DFT results

1. Rb2HgF6 (Fm-3m), +0.8% uniaxial strain along [001]: MS1 (remark: doubtful: the average over energy may be far from the value at the Fermi level itself, and can even change the other way) density of states within about 0.2 eV of the Fermi level 0.954 states/eV per atom